First-principles data

* Ru(0001) with 1 ML of H in fcc sites, surface Ru atom (bonded to 3 H and 9 Ru, and to Al of the adsorbate; 0.1 Å above the adsorbate-free surface's top heavy atom) beside intact adsorbed AlCl3, coverage 0.99 × 10¹⁴ cm⁻²: PBEsol ΔSCF on r²SCAN+rVV10 geometries (remark: its lab check passed, but had no case like this) binding energy Eb of the ruthenium 3d5/2 level with respect to the Fermi energy after calibration to one experimental line 279.74 eV, XPS chemical shift of Ru 3d5/2 from the substrate component -0.26 eV